Calculated properties

DFT-PBEsol gives ZrCu<sub>4</sub>S<sub>4</sub> (space group I-42m, No. 121) (under biaxial strain of +1.6% in the (110) plane, other dimensions fixed) an ε<sub>s</sub> of 10.4. DFT-PBEsol predicts that AlCd<sub>2</sub>PN<sub>4</sub> (space group Pmn2<sub>1</sub>, No. 31) (remark: doubtful) has an ε<sub>s</sub> of 11.1. DFT-r2SCAN gives CdMgSe<sub>2</sub> (space group P-4m2, No. 115) an ε<sub>s</sub> of 8.2. DFT-r2SCAN gives OII-HfO<sub>2</sub> (+2.4% equibiaxial strain in (001)) an ε<sub>s</sub> of 34.1. Measurements on unstrained HfO2 (phase not stated) find a static permittivity of 21 (approximate value). DFT-PBEsol predicts that InNbO4 (space group Pnc2) has an ε<sub>s</sub> of 20.8. DFT-PBEsol predicts that K<sub>2</sub>SCl<sub>4</sub>I<sub>2</sub> (space group I4/m, No. 87) has an ε<sub>s</sub> of 10.5. DFT-r2SCAN gives 27R-SiC an ε<sub>s</sub> of 9.9. As measured, SiC (α, P63mc) has a static permittivity of 9.7 (298 K, DC). DFT-r2SCAN gives MgBaSrPAs (space group Cmc2<sub>1</sub>, No. 36) an ε<sub>s</sub> of 15.0. r2SCAN+D4 gives MgBa<sub>2</sub>SeO<sub>6</sub> (space group Fm-3m, No. 225) an ε<sub>s</sub> of 15.9. DFT-r2SCAN gives gahnite (Al<sub>2</sub>ZnO<sub>4</sub>) (-2% equibiaxial strain in (110)) an ε<sub>s</sub> of 8.2. As measured, unstrained Al2ZnO4 (Fd-3m) has a static permittivity of 8.5 (ceramic, at 12.3 GHz). DFT-PBEsol gives YInSc<sub>2</sub>N<sub>4</sub> (space group Cmmm, No. 65) (remark: doubtful) an ε<sub>s</sub> of 103.8. DFT-PBEsol gives Ga<sub>4</sub>SiO<sub>8</sub> (space group C2/m, No. 12) (+4.5% equibiaxial strain in (001)) an ε<sub>s</sub> of 32.5. DFT-PBEsol gives BiSrBaBr (space group R-3m, No. 166) an ε<sub>s</sub> of 11.6. DFT-r2SCAN predicts that W<sub>2</sub>InScO<sub>8</sub> (space group P-3m1, No. 164) (at a pressure of 6 GPa) has an ε<sub>s</sub> of 11.5. DFT-PBEsol gives Mg<sub>3</sub>CaC<sub>4</sub>N<sub>8</sub> (space group R-3m, No. 166) an ε<sub>s</sub> of 8.6. DFT-r2SCAN gives PtRbO<sub>6</sub>I (space group P312, No. 149) (-0.8% equibiaxial strain in (11-20)) an ε<sub>s</sub> of 6.7. DFT-PBEsol gives K2ZnSiS4 (space group I-4) an ε<sub>s</sub> of 9.7. DFT-PBEsol gives Rb2SiCl6 (space group Fm-3m) an ε<sub>s</sub> of 6.1. DFT-PBEsol gives NaAlTe2 (space group P-4m2) (remark: doubtful) an ε<sub>s</sub> of 8.0. DFT-PBEsol gives TiZr<sub>2</sub>HfO<sub>8</sub> (space group P-42m, No. 111) (+1% equibiaxial strain in (100)) an ε<sub>s</sub> of 31.8. r2SCAN+D4 predicts that hexagonal GaInO<sub>3</sub> (ε = -2.25% along [11-20], all other strain components zero) has an ε<sub>s</sub> of 11.1. DFT-PBEsol predicts that MgZn2SSe2 (space group I-4m2) has an ε<sub>s</sub> of 8.9. DFT-r2SCAN gives CsIBr<sub>2</sub> (space group R-3m, No. 166) an ε<sub>s</sub> of 8.2. DFT-r2SCAN predicts that Be<sub>2</sub>STe (space group I-42d, No. 122) (under biaxial strain of +3.6% in the (001) plane, other dimensions fixed) has an ε<sub>s</sub> of 8.5.